Calculated properties

Task: estimate the r2SCAN+rVV10 result for antipolar orthorhombic Pbca Hf<sub>0.5</sub>Zr<sub>0.5</sub>O<sub>2</sub> with a holmium cation fraction of 6.25% and a compensating oxygen-vacancy concentration of 1.56% of O sites (stress-free, one quasi-random Hf15Zr15Ho2O63 cell) (remark: not checked against measurements).
Answer: relative energy with respect to the ferroelectric Pca2_1 phase -12.9 meV per formula unit

Q: What does DFT-PBEsol give for P21/c HfO<sub>2</sub> co-doped with 6.25% La on the cation sublattice and 3.12% H on the anion sublattice (stress-free, one quasi-random Hf30La2O62H2 cell) (remark: not checked against measurements)?
A: The relative energy with respect to the ferroelectric Pca2_1 phase is -30.8 meV per formula unit.

Task: estimate the r2SCAN+rVV10 result for antipolar orthorhombic (Pbca) HfO2 with Al on 3.12% of the cation sites, Y on 3.12% of the cation sites and compensating vacancies on 1.56% of the O sites (stress-free, one quasi-random Hf30AlYO63 cell) (remark: not checked against measurements).
Answer: relative energy with respect to the ferroelectric Pca2_1 phase -19.5 meV per formula unit

Task: estimate the r2SCAN+rVV10 result for Hf<sub>0.5</sub>Zr<sub>0.5</sub>O<sub>2</sub> with the monoclinic P21/c structure and dual cation substitution by Al (12.5%) and Mo (6.25%) (stress-free, one quasi-random Hf13Zr13Al4Mo2O64 cell) (remark: not checked against measurements).
Answer: relative energy with respect to the ferroelectric Pca2_1 phase -50.0 meV per formula unit